First-principles data

At the r2SCAN+rVV10//rev-vdW-DF2 level, the step in which adsorbed CH₂C(CH₂)CHO and adsorbed O react to give adsorbed CH₂C(CH₂)CO and adsorbed OH on Ru(101̄1) (remark: not checked against measurements) shows a reaction energy at infinite separation of the adsorbed species of 0.38 eV.

At the rev-vdW-DF2 level, the step in which adsorbed CH₂CC and adsorbed O react to give adsorbed CHCC and adsorbed OH on Mo(111) (remark: not checked against measurements) shows a reaction energy at infinite separation of the adsorbed species of 0.61 eV.

According to HSE06-D3(BJ)//r2SCAN+rVV10 with a ωB97M-V cluster correction, the etch step (*O)3Si(CH3) + HCl(g) → (*O)3SiCl + CH4(g) (HCl replacing CH3) on amorphous SiO2 with 4.1 Si-CH3 per nm² (at the Si that starts bonded to O at 1.61, O at 1.64, O at 1.66 and C at 1.84 Å, whose 1.84 Å bond breaks, 1.45 nm² cell) (remark: not checked against measurements; may include the release of crowding strain; one patch of a glass that a learned potential made; one site of one small amorphous model) has a ΔE_rxn with reactants and products at infinite separation of -0.99 eV, an energy change on forming the adsorbed products from the separated reactants of -1.22 eV and a desorption energy E_des of the volatile product of 0.23 eV.